Computed values

tetragonal Nb5Ga3 [I4/mcm, No. 140], (101) surface, 11.3 Å thick film by r²SCAN+SOC (remark: doubtful: it includes the strain energy of another functional's geometry) => surface energy 2.26 J m-2
monoclinic HfTiNi2 [P2_1/m, No. 11] by r²SCAN+rVV10 => heat of formation -0.45 eV/atom
tetragonal CoCu2Al2 [I4mm, No. 107], Ni substituting for Co (NiCo), on 1 of 5 sublattice sites by r2SCAN => unit cell dimension a 2.961 Å, unit cell dimension c 13.97 Å, mean dopant-site bond length (CN = 14) 2.651 Å, per-atom volume change ΔV/V0 0.264 %
rhombohedral Ag6InAl [R-3, No. 148], (11-20) surface, 3.8 Å thick film by SOGGA (remark: doubtful: it includes the strain energy of another functional's geometry) => surface energy 1.16 J m-2
rhombohedral Hf3Zr5N8 [R-3m, No. 166], Ti substituting for Zr (TiZr) (site 3 of 3), on 1 of 10 sublattice sites by HSE06 => substitution energy E_sub 0.45 eV
tetragonal CaBiO2I [I4mm, No. 107], (100) surface, 6.0 Å thick film by TASK => calculated bandgap 1.59 eV
rhombohedral Ag4GeSb3Te8 [R-3m, No. 166], P substituting for Te (PTe) (next to 3 Ag and 3 Sb), on 1 of 16 sublattice sites by r²SCAN+SOC (remark: doubtful: it includes the strain energy of another functional's geometry) => substitution energy E_sub 0.68 eV
monoclinic KFeCr2O8 [C2/m, No. 12], neutral native Cr interstitial (Cr_{i}), 36-site supercell by PBEsol (remark: not the ground state) => total spin magnetic moment of the cell 17 μ_B, largest single-site spin moment (m_max) 3.525 μ_B
monoclinic HfTiNi2SiGe [Cm, No. 8] by mBEEF (remark: doubtful: it includes the strain energy of another functional's geometry) => heat of formation -0.79 eV/atom
trigonal CaMg2S3 [P-3m1, No. 164], (10-10) surface, 9.8 Å thick film by N12 => IP 4.12 eV
monoclinic Rb2Li2ThO4 [C2/m, No. 12], N substituting for O (NO) (4-fold site), on 1 of 16 sublattice sites by PBEsol => total spin magnetic moment of the cell 1 μ_B, largest single-site spin moment (m_max) 0.614 μ_B
trigonal LiTl2TiCl6 [P-3m1, No. 164], (10-10) surface, 17.8 Å thick film by HSE06 => electron affinity (EA) 3.22 eV
tetragonal TbAgTe2 [P-42_1m, No. 113], (100) surface, 3.5 Å thick film by PBEsol (remark: not the ground state) => largest single-site spin moment (m_max) 5.692 μ_B
AgInSe2 [R-3m], Ta substituting for Ag, 1 in 13 by r2SCAN => substitution energy E_sub -0.19 eV
monoclinic CsAlSe2 [C2/c, No. 15], (001) surface, 16.6 Å thick film by HSE06 => calculated smallest direct gap 3.528 eV
tetragonal Rh3NiAl4 [P4/mmm, No. 123], neutral Al antisite on the Ni site (AlNi), 32-site supercell by PBEsol => density of states within about 0.4 eV of the Fermi energy 0.331 states/eV per atom